Simulation summary

rev-vdW-DF2 run on CaMg2Cu2 in C2/m, (001) surface, 10.0 Å film (remark: doubtful: it includes the strain energy of another functional's geometry) finished: surface energy = 0.9 J/m2
r2SCAN run on TaPd(100) surface in #129, t_film = 8.2 Å finished: surface energy = 2.7 J/m2
r2SCAN run on AgInTiS₃(010) surface in #63, t_film = 22.7 Å (remark: doubtful: the k-mesh, or the interpolation on it, may be too coarse) finished: surface energy = 0.5 J/m2
PET-OMAD-S (machine-learned potential) run on LaRu₂SiAs(100) surface in #107, t_film = 12.6 Å finished: surface energy = 1.8 J/m2
PBEsol run on Y₅CuTe₄(110) surface in #87, t_film = 13.4 Å finished: surface energy = 0.6 J/m2
PBEsol run on NbWMo(100) surface in #12, t_film = 7.8 Å finished: surface energy = 3.4 J/m2
r²SCAN+rVV10 run on Ti2WRh in P4/mmm, (110) surface, 8.7 Å film finished: surface energy = 2.9 J/m2
HISS run on SrZn₂F₆(010) surface in #12, t_film = 4.0 Å (remark: doubtful: it includes the strain energy of another functional's geometry) finished: surface energy = 0.4 J/m2
HISS run on MgPtAgGa(110) surface in #216, t_film = 8.9 Å (remark: doubtful: it includes the strain energy of another functional's geometry) finished: surface energy = 0.9 J/m2
PET-OMat-S (machine-learned potential) run on SrAu₆Ge(11-20) surface in #166, t_film = 17.1 Å finished: surface energy = 0.6 J/m2
PBEsol run on Ir₃Se₂Te₄(110) surface in #12, t_film = 11.6 Å finished: surface energy = 1.3 J/m2
r2SCAN run on Cs₂CaI₄(100) surface in #139, t_film = 9.1 Å finished: surface energy = 0.1 J/m2